| Compound | Space group | System | Functional | Remark | Formation energy [eV/atom] | experiment |
|---|---|---|---|---|---|---|
| AuGeSb | F-43m | - | MS2 | - | 0.02 | - |
| BePb3S4 | I-42m | - | r2SCAN | - | -0.53 | - |
| NbAlCo2 | Amm2 | - | RPA@r²SCAN | doubtful: it includes the strain energy of another functional's geometry | -0.19 | - |
| Ru3As | Pm-3n | - | PBEsol | - | 0.55 | - |
| Yb2PdPtSb2 | P-4m2 | - | PBEsol | - | -0.94 | - |
| CrHf2Pd | Fm-3m | - | RPA@PBEsol | doubtful: it includes the strain energy of another functional's geometry | -0.25 | - |
| PdCoAu6 | I4/mmm | - | PET-OMat-S (machine-learned potential) | - | 0.05 | - |
| NbW3Se6Te2 | P-6m2 | - | LDA | doubtful: it includes the strain energy of another functional's geometry | -0.53 | - |
| MoTaS2Se2 | P-6m2 | - | SCAN | doubtful: it includes the strain energy of another functional's geometry | -0.92 | - |
| NaLaCu2I6 | R-3 | - | PBEsol | - | -1.02 | - |
| Cd2Hg2SeTe3 | Cm | - | PET-OMat-S (machine-learned potential) | - | -0.32 | - |
| In4Ge4Te3S | Pm | - | r²SCAN+D3(BJ) | - | -0.31 | - |
| In2PbC | P63/mmc | - | HSE06 | - | 0.66 | - |
| CsCl-type ScAs | Pm-3m | - | HSE06 | doubtful: it includes the strain energy of another functional's geometry | -1.00 | ScAs (NaCl type, Fm-3m): formation enthalpy = -272.7 kJ/mol (298 K) |
| Ti2NbMoSi4 | Pmmm | - | LDA | - | -0.48 | - |
| LiTiIrSn | F-43m | - | r2SCAN | - | -0.75 | - |
| Ta2Co5NiAl4 | I4/mmm | - | r2SCAN | - | -0.41 | - |
| RuNiCu9Al | P3m1 | - | r2SCAN | doubtful: it includes the strain energy of another functional's geometry | 0.07 | - |
| ZnInSbTe | R3m | - | optPBE-vdW | - | -0.25 | - |
| Y3Ni4Sn4 | Immm | - | PBEsol | - | -0.62 | - |
| CrPt2Zn | P4/mmm | - | BEEF-vdW | - | -0.40 | - |
| InGa3P2As2 | R3m | - | PBEsol | - | -0.28 | - |
| Mg3WO6 | R3 | - | MS2 | - | -2.66 | - |
| Sr4Pt3P | Pmm2 | - | r²SCAN+rVV10 | - | -0.95 | - |
| CsCN5O2 | Cc | - | PBEsol | - | -0.27 | - |
| plutonium monosilicide | Pm-3m | - | LDA | - | -0.34 | - |
| Fe2Pd9Bi | I4/mmm | I4/mmm order with 67% unlike pairs | r2SCAN | not the ground state | -0.16 | - |
| zirconium nitride chloride | P4/nmm | - | PBEsol | - | -1.76 | - |
| PtNi3O6 | R3 | - | rVV10 | not the ground state | -0.85 | - |
| HfTiTe4 | P2/m | - | r²SCAN+D3(BJ) | - | -0.89 | - |
| AuPF6 | Fm-3m | - | PBEsol | - | -1.94 | - |
| Y2Pt4ZnIn3 | P-4m2 | - | r2SCAN | - | -0.80 | - |